DFT results

At the PBEsol level, Sn4Ge3C in P-43m (uniaxial [111] strain of +1.2%) shows an energy relative to the unstrained cell of 0.991 meV/atom and a uniaxial stress, positive in tension of 1.188 GPa.

According to PET-OMAD-S (machine-learned potential), PbSiGe2 in Pmm2 (+4.5% strain along [100], no Poisson relaxation) has an energy relative to the unstrained cell of 14.03 meV/atom and a uniaxial stress, positive in tension of 3.760 GPa.

According to PBEsol, HfO2 in P42/nmc (-1% biaxial strain in the (001) plane) has an energy relative to the unstrained cell of 4.515 meV/atom and a mean in-plane stress, positive in tension of -6.388 GPa.

At the SevenNet-l3i5 (machine-learned potential) level, TiTaAl2 in P3m1 (biaxially strained by +2.4% in the (0001) plane, cell otherwise fixed) shows an energy relative to the unstrained cell of 11.33 meV/atom and a mean in-plane stress, positive in tension of 4.295 GPa.

According to rigid-ion Morse (force field), SnSi2O6 in C222 (biaxially strained by +1.6% in the (001) plane, cell otherwise fixed) has an energy relative to the unstrained cell of 5.819 meV/atom and a mean in-plane stress, positive in tension of 3.385 GPa.

At the PBE level, Pb4Sn3Te7 in C2/m (uniaxial [100] strain of +1%) shows an energy relative to the unstrained cell of 0.881 meV/atom and a uniaxial stress, positive in tension of 0.823 GPa.